DD-PBE0 on HSE06 geometries gives the fluorine-strontium pair (F_O–Sr_Zr) in baddeleyite (zirconia) (charge 0, spin 1/2, on the O site with 3 Zr at a mean 2.09 Å, about C1 symmetry, nucleus: Zr with 7 O at 1.99 to 2.37 Å, 2.12 Å from the atom with the most spin) (remark: this charge is never the stable one; the isotropic part lacks core polarization) a ⁹¹Zr anisotropic hyperfine coupling constant b (A∥ = a + 2b) of -1.13 MHz.

PBEsol on HSE06 geometries gives the lanthanum-strontium pair (La_Zr–Sr_Hf) in HZO (space group Pc) (polar orthorhombic phase, Hf and Zr in alternate (001) planes, charge 0, spin 1/2, about C1 symmetry, nucleus: Zr with 7 O at 2.11 to 2.19 Å, 2.14 Å from the atom with the most spin) (remark: the defect's images may have set the spin's place; the isotropic part lacks core polarization) a ⁹¹Zr anisotropic hyperfine coupling constant b (A∥ = a + 2b) of 0.20 MHz.

HSE06 hybrid DFT predicts that nitrogen incorporated on the oxygen sublattice (N_O) in zircon (ZrSiO₄) (charge +2, spin 1/2, about C1 symmetry, nucleus: Zr with 7 O at 2.02 to 2.45 Å and 1 N at 2.21 Å, 2.21 Å from the atom with the most spin) (remark: a lower, rearranged state exists; the isotropic part lacks core polarization) has a ⁹¹Zr anisotropic hyperfine coupling constant b (A∥ = a + 2b) of -0.71 MHz.

r2SCAN on HSE06 geometries gives the calcium-zirconium pair (Ca_Hf–Zr_Hf) in m-hafnium oxide (charge -1, spin 1/2, about C1 symmetry, nucleus: Zr with 7 O at 1.95 to 2.30 Å, part of the defect, 3.83 Å from the atom with the most spin) (remark: this charge is never the stable one; the isotropic part lacks core polarization; in a test radical the isotropic part was over 25% off the all-electron value) a ⁹¹Zr anisotropic hyperfine coupling constant b (A∥ = a + 2b) of -0.09 MHz.

PBEsol on HSE06 geometries gives the titanium-zirconium pair (Ti_Al–Zr_Al) in wurtzite aluminum nitride (space group P6₃mc) (charge -1, spin 1/2, about Cs symmetry, nucleus: Zr with 5 N at 2.09 to 2.59 Å, part of the defect and with the most spin) (remark: hardly checked against measurements for such a metal; the ground state is unsure; the orbital term is left out, and may be large; the isotropic part lacks core polarization) a ⁹¹Zr anisotropic hyperfine coupling constant b (A∥ = a + 2b) of 7.91 MHz.